Simulation summary

Q: What does HSE06+D3(BJ) give for NbWS2Se2 (space group Pm) (remark: doubtful: it includes the strain energy of another functional's geometry)?
A: The ΔEf is -0.92 eV/atom.

Task: estimate the PBEsol result for Sc2Te3 (space group Fddd).
Answer: ΔEf -1.23 eV/atom

Task: estimate the B1WC result for SO2 (space group Aea2) (uniaxial strain ∥ [100]: -0.8%).
Answer: theoretical bandgap energy 4.42 eV

Q: What does r2SCAN+D3(BJ) give for ScSiSe3 (space group R-3) ((0001) plane strained biaxially by +1.5%)?
A: The average volume per atom is 24.7 Å3/atom.

Task: estimate the PET-OMat-S (machine-learned potential) result for Zr2AuIn3 (space group R-3m).
Answer: elastic modulus C44 50.97 GPa, Poisson's ratio (Hill) 0.286, polycrystalline longitudinal sound velocity 4.233 km/s, vt (polycrystal) 2.317 km/s and elastic Debye temperature θD 276.5 K

Q: What does MACE-MPA-0 (machine-learned potential) give for In2Al5P5Sb2 (space group R3m)?
A: The average volume per atom is 24.7 Å3/atom.

Task: estimate the PBEsol result for BaO (space group P6_3mc).
Answer: elastic modulus C11 72.81 GPa, elastic modulus C12 76.00 GPa, elastic modulus C13 23.91 GPa, elastic modulus C33 58.42 GPa and elastic modulus C44 19.62 GPa

Task: estimate the PBE0 result for SnZnSe2 (space group I-42d).
Answer: theoretical smallest direct gap 1.989 eV

Task: estimate the PET-OMat-S (machine-learned potential) result for NbIr (space group P4/mmm).
Answer: bulk modulus K 247 GPa
As measured, it has a bulk modulus of 301 GPa (CuAu type).

Q: What does HSE06 give for ZnHfO3 (space group Pnma)?
A: The strong-absorption onset (α = 10 μm⁻¹) is 5.843 eV, the spectral reflectance at 589 nm is 11.89 %, the optical constant n at 589 nm is 2.053, the 589 nm extinction coefficient is 0.000, the optical constant n at 193 nm is 2.778 and the 193 nm extinction coefficient is 0.298.

Task: estimate the rVV10 result for CH4N2Se (space group Pmc2_1) (in the unit cell of CH4N2S) (remark: doubtful: a control may not isolate what it is meant to, or may not be quite as described).
Answer: theoretical smallest direct gap 2.642 eV

Task: estimate the PBEsol result for InAl5P2As4 (space group P3m1).
Answer: hole eff. mass (directional harmonic avg.) 0.263 m₀

Task: estimate the WC result for Na2AgF3 (space group P-3m1) (remark: without LO-TO splitting).
Answer: highest-frequency Γ mode without LO–TO splitting 361 cm⁻¹

Task: estimate the SCAN+rVV10 result for Xe (space group Im-3m).
Answer: energy relative to the face-centred cubic (fcc) structure 10.56 meV per atom

Q: What does LDA give for ZnRhTe (space group F-43m) (in the unit cell of MnRhTe)?
A: The N(E) within ~0.2 eV of EF is 0.470 states/eV per atom and the Fermi velocity averaged over the Fermi surface is 6.241 10⁵ m/s.

Task: estimate the PBEsol result for Tl2GeBr3Cl2I (space group Cm).
Answer: theoretical bandgap energy 0.64 eV

Task: estimate the r2SCAN+rVV10 result for Sn5S6 (space group R-3m).
Answer: N(E) within ~0.4 eV of EF 0.378 states/eV per atom

Q: What does PET-OMat-S (machine-learned potential) give for ordered LaFeSi0.5Ge1.5 (space group Cm)?
A: The vt (polycrystal) is 2.703 km/s and the elastic Debye temperature θD is 334.1 K.

Task: estimate the r2SCAN+D3(BJ) result for ZrS3 (space group Cmcm) (+0.5% uniaxial strain along [001]).
Answer: conduction-band effective mass 0.79 m₀

Task: estimate the r²SCAN result for In2CrO6 (space group I-42m) (in the unit cell of In2MoO6).
Answer: theoretical smallest direct gap 2.230 eV

Task: estimate the PET-OMAD-S (machine-learned potential) result for Mo2Ru3 (space group P3m1).
Answer: lowest q = 0 optical phonon frequency ν_opt (minus sign if imaginary) 23.88 cm⁻¹

Task: estimate the rVV10 result for CCl3F3Si (space group C2/m) (pressure: 1.5 GPa) (remark: without LO-TO splitting).
Answer: highest-frequency Γ mode without LO–TO splitting 1140 cm⁻¹

Q: What does PBEsol give for Ca2TaZrO6 (space group R3)?
A: The ΔEf is -3.12 eV/atom.

Task: estimate the r²SCAN result for La2Ir3CuGa4 (space group P-4m2) ((110) plane strained biaxially by -2%).
Answer: N(E) within ~0.2 eV of EF 0.681 states/eV per atom and mean in-plane stress (negative in compression) -0.514 GPa

Task: estimate the SOGGA result for In4C3 (space group R-3m).
Answer: ΔEf 1.00 eV/atom

Task: estimate the PBEsol result for L12 NiPt3.
Answer: average volume per atom 14.0 Å3/atom

Task: estimate the r²SCAN result for TiV2W (space group Immm).
Answer: N(E) within ~0.2 eV of EF 1.279 states/eV per atom, Fermi velocity averaged over the Fermi surface 3.198 10⁵ m/s, VRH shear modulus G 67.73 GPa, VRH Young's modulus 181.5 GPa, Poisson's ratio (Hill) 0.340 and polycrystalline longitudinal sound velocity 5.461 km/s

Q: What does PBEsol give for HfZr4MoSi4 (space group P4/m)?
A: The average volume per atom is 17.4 Å3/atom.

Task: estimate the r²SCAN result for B20 CoGe ((001) plane strained biaxially by -2.4%).
Answer: E_strained − E_unstrained 13.37 meV per atom and mean in-plane stress (negative in compression) -7.655 GPa

Task: estimate the rMS-RPBEl result for ordered ZrPtSe3.5Te0.5 (space group P3m1) (remark: doubtful: it includes the strain energy of another functional's geometry).
Answer: ΔEf -0.81 eV/atom

Q: What does PBEsol give for RbY2TlSe4 (space group P-6m2)?
A: The ΔEf is -1.56 eV/atom.

Q: What does WC give for NiCu (space group P3m1) (pressure: 2 GPa)?
A: The magnetic moment is 0.20 μB per atom.